| compound | symmetry | system | functional | remark | result |
|---|---|---|---|---|---|
| HgGeTe2 | - | sheet, +1.2% biaxial strain in its plane | CHGNet 0.3.0 (machine-learned potential) | - | energy relative to the unstrained cell 0.445 meV/atom; mean in-plane stress, positive in tension 0.144 N/m |
| LiLaIn6 | P4/mmm | +3% uniaxial strain along [110] | DFT-r2SCAN | doubtful: the k-mesh, or the interpolation on it, may be too coarse | energy relative to the unstrained cell 2.089 meV/atom; uniaxial stress, positive in tension 1.218 GPa |
| CdI2-type MgBr2 | P-3m1 | -0.5% biaxial strain in the (0001) plane | PBE+D3(BJ) | - | energy relative to the unstrained cell 0.367 meV/atom; mean in-plane stress, positive in tension -0.375 GPa |
| cubic CsPbF3 | Pm-3m | -0.75% biaxial strain in the (001) plane | DFT-PBE | - | energy relative to the unstrained cell 1.145 meV/atom; mean in-plane stress, positive in tension -0.712 GPa |
| zinc-blende GaAs | F-43m | +3% biaxial strain in the (001) plane | DFT-r2SCAN | - | energy relative to the unstrained cell 14.84 meV/atom; mean in-plane stress, positive in tension 3.352 GPa |
| Cu2ZnSnS4 | I-42m | +0.8% uniaxial strain along [001] | DFT-PBEsol | - | energy relative to the unstrained cell 0.178 meV/atom; uniaxial stress, positive in tension 0.425 GPa |
| Cd4SSeTe2 | R3m | +4.5% biaxial strain in the (0001) plane | Stillinger-Weber (force field) | - | energy relative to the unstrained cell 34.44 meV/atom; mean in-plane stress, positive in tension 3.933 GPa |
| Zn2SSe | R3m | +2.4% uniaxial strain along [0001] | PW91 | - | energy relative to the unstrained cell 3.925 meV/atom; uniaxial stress, positive in tension 2.458 GPa |